Simulation summary

RbBe4P3 (P4/mmm)
functional: HSE06
calculated smallest direct gap: 1.61 eV
calculated fundamental gap including spin–orbit effects: 1.35 eV

monoclinic Cm(CN₂)Cl (No. 11)
functional: HSE06
calculated smallest direct gap: 4.94 eV
calculated fundamental gap including spin–orbit effects: 4.46 eV

tetragonal AgInGeO₄ (No. 82)
functional: HSE06
calculated smallest direct gap: 2.56 eV
calculated fundamental gap including spin–orbit effects: 2.19 eV

monoclinic RbLiZn₃O₄ (No. 8)
functional: HSE06
calculated smallest direct gap: 3.43 eV
calculated fundamental gap including spin–orbit effects: 3.42 eV